Simulation summary

1. ScAsO$_{3}$ (space group R3m): HSE06 calculated E$_{gap}$ 5.68 eV
2. BiZn$_{4}$CsAs$_{2}$ (space group P4/mmm), +2% strain along [001], no Poisson relaxation: revTPSS calculated E$_{gap}$ 0.00 eV
3. V$_{2}$Mg$_{2}$O$_{7}$ (space group P$\bar{1}$), -2% isotropic strain within the (010) plane: DD-r2SCANH calculated E$_{gap}$ 5.42 eV
4. Pt$_{4}$ScHfMg$_{2}$Sr$_{2}$ (space group C222): LDA calculated E$_{gap}$ 0.00 eV
5. NiAs-type TiSe, +1% isotropic strain within the (11$\bar{2}$0) plane: HISS calculated E$_{gap}$ 0.00 eV
6. RbCdAs (space group P4/nmm): r²SCAN calculated E$_{gap}$ 0.58 eV
7. La2ZnPdO6 (space group R-3): PBEsol calculated E$_{gap}$ 1.48 eV
8. ordered MgS$_{0.2}$Se$_{0.8}$ (space group I4/mmm), +1.5% isotropic strain within the (001) plane: LDA (VWN) calculated E$_{gap}$ 1.66 eV
9. VNb$_{3}$Ta$_{2}$C$_{6}$ (space group P3m1): HSEsol calculated E$_{gap}$ 0.00 eV
10. InGa2AlN2Sb2 (space group Pm): r2SCAN+SOC calculated E$_{gap}$ 0.00 eV
11. CdHgZn2Se4 (space group P-42m): HSE06 calculated E$_{gap}$ 1.28 eV
12. GdFClI (space group R3m): HISS calculated E$_{gap}$ 4.01 eV